Calculated properties

| formula | symmetry | case | theory | result |
|---|---|---|---|---|
| zinc-blende AlSb | - | [110] axis strained uniaxially by +1.5% | MACE-MPA-0 (machine-learned potential) | E_strained − E_unstrained 1.397 meV per atom; uniaxial stress σ (positive in tension) 0.993 GPa |
| MoTa2N3 | P-62m | - | MACE-MPA-0 (machine-learned potential) | mean atomic volume 11.0 A^3/atom |